DFT results

Compound; Space group; Case; Method; Remark; Result
RbLiO; Cmce; -; optB86b-vdW; -; "density ρ 3.69 g/cm³; energy relative to competing phases -10 meV/atom"
GeI₂La₂; R3̄m, rhombohedral; -; optB86b-vdW; -; "density ρ 5.43 g/cm³; energy relative to competing phases -9 meV/atom"
BaPbGaF7; P-1; element: F, temperature: 800, vacancies: 0; PET-MAD, by classical dynamics; an upper limit; "log10 of the F tracer diffusivity D* (or its upper limit) from 800 K MD simulations of the pristine crystal with a universal ML force field -6.88 cm²/s; universal-MLIP MD log₁₀(σ) for F ion conduction in the defect-free lattice at T = 800 K (value or upper bound) -1.68 S/cm"
NV⁻ center in 3C-SiC with one side and two back Sn atoms under (+1.3, +1.3, 0)% strain; -; -; PBE spin-spin tensor; -; "fine-structure parameter D 1543 MHz; rhombic fine-structure parameter E 144 MHz"